Compound & Symmetry & Case & Functional & Bond length H-O (at the defect) [Å] & Distance H···O (to the nearest acceptor that the defect's H faces) [Å] \\
\hline
wurtzite beryllium oxide & - & vacancy-H pair (V_{Be}–H_{i}), Cs geometry, charge q = -1 & HSE06 at r²SCAN's lattice & 0.992 & 2.107 \\
orthorhombic hafnia (HfO2) & #29 & Ti-H pair (Ti_{Hf}–H_{i}), C1 geometry, q = 0 & HSE06 at r²SCAN's lattice & 0.967 & 2.067 \\